Computed values

[PBE+D3(BJ)] HfNCl in Pmmn, sheet, 2 layers: mean distance to the closest neighbouring atom = 2.277 Å, thickness t measured between outermost atomic centres = 13.62 Å, mean layer spacing = 8.040 Å